Computed values

wurtzite AlN containing 50 at.% gallium relative to total cations (zero external stress, random alloy modelled by one Al24Ga24N48 SQS) was studied in PBEsol, where its a equals 3.146 Å and its c equals 5.094 Å.
RuH2(PF3)2 adsorbed on Ru/Si-terminated CsCl-type RuSi(110) was studied in optB88-vdW//rev-vdW-DF2 (remark: the same calculation in rev-vdW-DF2 missed its lab check), where its formation energy referenced to solid Ru and gas-phase HF, PH3 and H2 equals -5.57 eV.